Calculated properties

The initial uptake of tricarbonyl(2,3-dimethylbutadiene)ruthenium after the inhibitor bis(dimethylamino)dimethylsilane (100 Pa; a layer with a one-molecule gap in each cell wherever it stays) on clean TiN(100) versus NH$_{2}$/NH-terminated amorphous Si$_{3}$N$_{4}$ (4.3 and 4.3 nm⁻², respectively) (precursor at 10 Pa) was studied in transition-state theory on r²SCAN+rVV10 (no better than guessing on published processes) (remark: this method missed its lab check on sticking probabilities; first steps on ideal surfaces, not a film's selectivity; one patch of a glass that a learned potential made; the slab has a lower form; this approach missed its lab check on selectivity; uptake on TiN(100) is rough), where its log10 of the uptake rate on TiN(100) over that on Si$_{3}$N$_{4}$ at 350 °C equals 12.9.